| Formula | Case | Functional | Theoretical energy gap [eV] |
|---|---|---|---|
| LaIrSn3 | (100) thin film, about 10 Å thick (on the ordered crystal's own axes), with Cd for the outermost Sn | HSE12 | 0.00 |